r²SCAN predicts that tetragonal intermetallic Ti₂IrPt [P4/mmm] has a ⟨V_Bader⟩(Ti) of 9.4 Å³, a ⟨V_Bader⟩(Ir) of 20.6 Å³ and a ⟨V_Bader⟩(Pt) of 21.2 Å³.
r²SCAN predicts that tetragonal intermetallic Hf₄ZrZn₅ [P4/mmm] has a ⟨V_Bader⟩(Hf) of 16.7 Å³, a ⟨V_Bader⟩(Zr) of 16.8 Å³ and a ⟨V_Bader⟩(Zn) of 18.8 Å³.
r²SCAN predicts that trigonal intermetallic YPt₂In₂ [P-3m1] has a ⟨V_Bader⟩(Y) of 14.9 Å³, a ⟨V_Bader⟩(Pt) of 26.3 Å³ and a ⟨V_Bader⟩(In) of 20.5 Å³.
r²SCAN predicts that Lu2Mo3O12 [P-421m] has a ⟨V_Bader⟩(Lu) of 12.1 Å³, a ⟨V_Bader⟩(Mo) of 11.4 Å³ and a ⟨V_Bader⟩(O) of 17.0 Å³.
r2SCAN+rVV10 gives monoclinic TlIn₂Br₃ (thallium indium bromide) [P2₁/m] a ⟨V_Bader⟩(Tl) of 29.6 Å³, a ⟨V_Bader⟩(In) of 27.3 Å³ and a ⟨V_Bader⟩(Br) of 35.6 Å³.
r²SCAN gives Ta3Mo5 [P2/m] a ⟨V_Bader⟩(Ta) of 15.5 Å³ and a ⟨V_Bader⟩(Mo) of 17.0 Å³.
r²SCAN predicts that Bi4V2O11 [P21/c] has a ⟨V_Bader⟩(Bi) of 18.5 Å³, a ⟨V_Bader⟩(V) of 7.3 Å³ and a ⟨V_Bader⟩(O) of 14.3 Å³.
r²SCAN predicts that orthorhombic intermetallic AgIn₂Ga [Amm2] has a ⟨V_Bader⟩(Ag) of 21.6 Å³, a ⟨V_Bader⟩(In) of 23.3 Å³ and a ⟨V_Bader⟩(Ga) of 19.8 Å³.
r2SCAN+rVV10 predicts that triclinic C₁₇H₁₃ClFNO₃ [P-1] has a ⟨V_Bader⟩(C) of 9.4 Å³, a ⟨V_Bader⟩(H) of 6.3 Å³, a ⟨V_Bader⟩(O) of 16.1 Å³, a ⟨V_Bader⟩(N) of 11.6 Å³, a ⟨V_Bader⟩(Cl) of 27.9 Å³ and a ⟨V_Bader⟩(F) of 15.5 Å³.
r²SCAN predicts that Zr2Ni2Zn3 [C2/m] has a ⟨V_Bader⟩(Zr) of 14.8 Å³, a ⟨V_Bader⟩(Ni) of 15.9 Å³ and a ⟨V_Bader⟩(Zn) of 15.3 Å³.
r2SCAN+rVV10 gives C8H14F3PS [P-1] a ⟨V_Bader⟩(C) of 9.3 Å³, a ⟨V_Bader⟩(H) of 6.7 Å³, a ⟨V_Bader⟩(P) of 7.0 Å³, a ⟨V_Bader⟩(S) of 35.5 Å³ and a ⟨V_Bader⟩(F) of 15.5 Å³.
r2SCAN+U gives melilite-type CoK₂O₇V₂ a ⟨V_Bader⟩(K) of 20.0 Å³, a ⟨V_Bader⟩(Co) of 11.9 Å³, a ⟨V_Bader⟩(V) of 7.7 Å³ and a ⟨V_Bader⟩(O) of 18.2 Å³.
r²SCAN predicts that tetragonal intermetallic Fe₅CoPt₂ [I4/mmm] has a ⟨V_Bader⟩(Fe) of 10.8 Å³, a ⟨V_Bader⟩(Co) of 12.0 Å³ and a ⟨V_Bader⟩(Pt) of 18.9 Å³.
r2SCAN+U gives triclinic Fe₃NiO₂₄P₆V₂ [P1] a ⟨V_Bader⟩(Ni) of 8.7 Å³, a ⟨V_Bader⟩(Fe) of 7.6 Å³, a ⟨V_Bader⟩(V) of 8.2 Å³, a ⟨V_Bader⟩(P) of 2.8 Å³ and a ⟨V_Bader⟩(O) of 14.7 Å³.
r²SCAN predicts that cubic Ba₂EuCmO₆ [Fm-3m] has a ⟨V_Bader⟩(Ba) of 24.9 Å³, a ⟨V_Bader⟩(Eu) of 13.9 Å³, a Bader basin volume averaged over Cm sites of 14.2 Å³ and a ⟨V_Bader⟩(O) of 15.0 Å³.
r²SCAN predicts that hexagonal intermetallic Pt₄Sn₅ [P6₃/mmc] has a ⟨V_Bader⟩(Pt) of 23.0 Å³ and a ⟨V_Bader⟩(Sn) of 19.5 Å³.